| Crystal | Space group | Functional | λ at the reflectance dip [nm] | R_min at the reflectivity dip [%] |
|---|---|---|---|---|
| DyZn5Al3 | I4/mmm, tetragonal | DFT-r2SCAN | 540 | 66 |
| La6Ga5Al | Immm | DFT-r2SCAN | 620 | 57 |
| CeCo4B4-type ErRh4B4 | - | DFT-r2SCAN | 500 | 48 |
| La2SnSb4 | P-4m2, tetragonal | r²SCAN+rVV10 | 620 | 41 |
| NdIrSi | P213, cubic | DFT-r2SCAN | 530 | 49 |
| ScCu8Au3 | P3m1 | DFT-r2SCAN | 550 | 57 |
| LaPdCuP2 | I-4m2, tetragonal | DFT-r2SCAN | 610 | 45 |
| ZnNiTe | R3m | r²SCAN+rVV10 | 430 | 29 |
| RhIn5 | I4/mcm, tetragonal | DFT-r2SCAN | 420 | 60 |
| V3WMo | C2/m, monoclinic | DFT-r2SCAN | 410 | 54 |
| SmCr2Si2 | I4/mmm | DFT-r2SCAN | 460 | 43 |
| Sc5Rh4Cu | P4/mmm, tetragonal | DFT-r2SCAN | 410 | 28 |